interstitial F at the (110) twin boundary in MnP-type NiSi (1.47 solute atoms per nm²) was studied in r2SCAN (remark: not checked against measurements), where its segregation energy from the same sort of site in bulk NiSi (negative if bound) (most stable site) equals -0.85 eV.